Simulation summary

Ti2SnO6 (space group P42/mnm), light: sun, lifetime: 1, gap: HSE06, bands: semilocal
functional: HSE06, with r²SCAN's spin-orbit correction
computed band gap Eg in the photovoltaic cell: 3.28 eV